FeF3 (space group Pm-3m) / r2SCAN+U / in-plane strain for the best match to the Ni(111) substrate without symmetry breaking 9.8 % / smallest commensurate supercell area on Ni(111) with at most 2% strain 100 Å² / strain ε at the optimal simple lattice match with Ni(111) 9.8 %